First-principles data

| crystal | case | theory | remark | result |
|---|---|---|---|---|
| dissociation of adsorbed SiFI2 into adsorbed SiI2 and F on the Ni/Si-terminated NiSi(111) surface | - | rev-vdW-DF2 | this method missed its lab check; no saddle was found on the path | forward barrier on the proposed reaction coordinate, measured from the adsorbed reactant 0.51 eV |
| the C54 TiSi2(001) / 6.8 Cl atoms per nm² / C54 TiSi2(001) junction | listed from the bottom up, close-packed rows parallel, with a the shortest axis and c the longest | r²SCAN | an idealized interface; a lower structure may exist | net charge per unit area of the Cl from Bader analysis -4.7 e/nm² |
| amorphous In-Ga-Zn-O (In:Ga:Zn = 1:1:2) | O atom (bonded to 2 In and 2 Zn; 3.92 Å from the defect) at an O vacancy (charge +2; the missing O was bonded to 3 In and 1 Zn; nearest metals In at 2.1 Å, In at 2.2 Å, Zn at 2.4 Å, In at 2.8 Å and Zn at 3.5 Å) | LAK on r²SCAN geometries | such values missed their lab check; a learned potential made the glass; includes a lasting rearrangement of the glass; the sign means little, as η is near 1 | ¹⁷O quadrupole coupling constant (C_Q) -2.40 MHz |
| aqueous conversion of [Sn(C2H8NO)(OH)(H2O)3]²⁺ (roughly square pyramidal, singlet, ligand bound by 1 alcohol OH, protonated at amine N and coordinated alcohol O) to [Sn(C2H7NO)(H2O)3]²⁺ (square pyramidal, singlet, ligand bound by 1 alcohol OH and 1 amine N, protonated at coordinated alcohol O) | balanced by liquid water; ligand, in any protonation state: ethanolamine | PBE0-D3(BJ)/SMD//B3LYP-D4 with no outer waters | not checked against measurements | standard ΔG at 25 °C -3.3 kJ mol⁻¹ |